orthorhombic MgSiN2 (space group Pna21, orthorhombic), (010) surface, film thickness 16.2 Å by DFT-PBEsol -> EA 2.48 eV
tetragonal ordered SrZr0.5Ti0.5O3 (space group I4/m, tetragonal), (100) surface, film thickness 5.7 Å by DFT-r2SCAN -> EA 1.60 eV
alpha-quartz SiO2 (space group P3221, trigonal), (0001) surface, film thickness 5.5 Å by DFT-PBE -> EA 4.65 eV; vs experiment: SiO2 (amorphous): electron affinity 0.9 eV (300 K, approximate)
ZnGa2S4, (101) film, about 9 Å thick (on the ordered crystal's own axes), with Te for the outermost S by DFT-PBE -> EA 3.81 eV
SnO (space group Pmn21), sheet, 1 layer by rVV10 -> EA 3.04 eV; vs experiment: SnO (P4/nmm): electron affinity 3.8 eV (printed film about 4 nm thick, UPS)
rhombohedral AlBN2 (space group R3m, rhombohedral), (11-20) surface, film thickness 7.2 Å by DFT-PBE -> EA 2.81 eV
Y2ScInN4 (space group R-3m), (11-20) surface, 8.4 Å film by DFT-PBE -> EA 2.74 eV
orthorhombic Ba2PtH6 (space group Cmce, orthorhombic), (110) surface, film thickness 10.9 Å by DFT-HSE06 -> EA 1.37 eV
orthorhombic GaAl2P3 (space group Imm2, orthorhombic), (010) surface, film thickness 5.8 Å by HSE06@PBE -> EA 4.79 eV
monoclinic Al2B2N3P (space group Cm, monoclinic), (010) surface, film thickness 4.0 Å by DFT-PBEsol -> EA 4.47 eV
wurtzite ZnS (space group P63mc, hexagonal), (10-10) surface, film thickness 9.8 Å by PBE+D3 -> EA 3.55 eV; vs experiment: ZnS (zincblende, F-43m): electron affinity 3.9 eV
ordered Mo0.25W0.75SSe, 2D sheet by DFT-PBE (remark: doubtful) -> EA 4.12 eV
Ge2BiSbTe5 (space group Cm), (010) surface, 12.3 Å film by DFT-PBE -> EA 4.02 eV
Bi2S3 (space group R-3m), sheet, 1 layer by PBE+D3(BJ) -> EA 5.27 eV
tetragonal PbSn4Se5 (space group I4/mmm, tetragonal), (100) surface, film thickness 4.3 Å by DFT-r2SCAN -> EA 3.52 eV
orthorhombic HfGeTe4 (space group Cmc21, orthorhombic), (110) surface, film thickness 7.7 Å by DFT-PBE -> EA 4.10 eV
trigonal ordered In0.75Al0.25N (space group P3m1, trigonal), (11-20) surface, film thickness 3.4 Å by DFT-PBE -> EA 4.24 eV
CdCl2-type CoCl2 (space group R-3m), sheet, 5 layers by r²SCAN+rVV10 -> EA 5.36 eV
trigonal TlAlPAs (space group P3m1, trigonal), (11-20) surface, film thickness 10.3 Å by DFT-PBEsol -> EA 4.37 eV
monoclinic AlTaN2O (space group Cc, monoclinic), (010) surface, film thickness 9.2 Å by vdW-DF-cx -> EA 3.57 eV
Ga6P3Sb2As (space group C2), (100) surface, 18.4 Å film by DFT-PBE -> EA 4.14 eV
trigonal LaYO3 (space group P3m1, trigonal), (11-20) surface, film thickness 3.8 Å by DFT-PBEsol -> EA 1.49 eV
Ga6Se3Te2S, neutral Te-on-Se antisite (site 1 of 2) in a sheet, 36-atom cell by PBE0@PBE (remark: doubtful) -> EA 2.89 eV
wurtzite CdS (space group P63mc), (11-20) surface, 10.3 Å film by PBE+D3(BJ) -> EA 4.26 eV; vs experiment: CdS (P63mc): electron affinity 4.5 eV (approximate value)